DFT results

PET-OMAD-S (machine-learned potential) run on Hg₄Pb₃S₄Sn (space group P3m1) finished: formation enthalpy = -0.2 eV atom⁻¹
WC run on K₂S₄SnSr (space group I-42m) finished: formation enthalpy = -1.2 eV atom⁻¹
r2SCAN run on CaSnZn (space group C2/m) finished: formation enthalpy = -0.5 eV atom⁻¹
PBEsol run on BaCu₂Mg₂ (space group I4/mmm) finished: formation enthalpy = 0.0 eV atom⁻¹
MS1 run on Mg5Se2Te3 (space group R3m) finished: formation enthalpy = -1.1 eV atom⁻¹
HSE06 run on Al₃LaNi₂ (space group P6/mmm) finished: formation enthalpy = -0.6 eV atom⁻¹
SCAN run on LaTiAlGe2 (space group I-4m2) (remark: doubtful: it includes the strain energy of another functional's geometry) finished: formation enthalpy = -0.7 eV atom⁻¹
SOGGA run on Al₄As₃PSi₄ (space group Cm) (remark: doubtful: it includes the strain energy of another functional's geometry) finished: formation enthalpy = -0.2 eV atom⁻¹
PBEsol run on Pt₈Re (space group I4/mmm) finished: formation enthalpy = -0.1 eV atom⁻¹
optPBE-vdW run on GePdSiZr (space group Pmn2₁) finished: formation enthalpy = -0.5 eV atom⁻¹
PBEsol run on CdHg₂Se₆Zn₃ (space group P1) finished: formation enthalpy = -0.5 eV atom⁻¹
r²SCAN+rVV10 run on AlB₈Cd₃ (space group P6/mmm) finished: formation enthalpy = 0.3 eV atom⁻¹
r²SCAN+rVV10 run on Mo2GeN (space group P63/mmc) finished: formation enthalpy = -0.1 eV atom⁻¹
HSE06 run on Ru₂Si (space group P-62m) (remark: doubtful: it includes the strain energy of another functional's geometry) finished: formation enthalpy = -0.5 eV atom⁻¹
RPA@r²SCAN run on SiW₂ (space group I4/mcm) finished: formation enthalpy = -0.1 eV atom⁻¹
r2SCAN run on Ag₂Li₂SeTe (space group P-6m2) finished: formation enthalpy = -0.6 eV atom⁻¹
HSE06 run on CuPt2Zn (space group I-4m2) finished: formation enthalpy = -0.4 eV atom⁻¹
LDA run on ordered CdBr₀.₇₅Cl₁.₂₅ (space group Pm) finished: formation enthalpy = -1.4 eV atom⁻¹
PET-MAD-S 1.6 (machine-learned potential) run on NaSbTe₂ (space group R3m) finished: formation enthalpy = -0.5 eV atom⁻¹
PET-OMAD-S (machine-learned potential) run on Heusler TiRu2Al (space group Fm-3m) finished: formation enthalpy = -0.8 eV atom⁻¹
HSE06 run on Cu₂MnSe₄Zr (space group Fmm2) finished: formation enthalpy = -0.9 eV atom⁻¹
HSE06 run on CuIr (space group I4₁/amd) (remark: doubtful: it includes the strain energy of another functional's geometry) finished: formation enthalpy = 0.2 eV atom⁻¹
PBEsol run on BiLi₂Rb (space group Fm-3m) finished: formation enthalpy = -0.4 eV atom⁻¹
r²SCAN-L run on Ba₂Sb (space group Fm-3m) finished: formation enthalpy = -1.0 eV atom⁻¹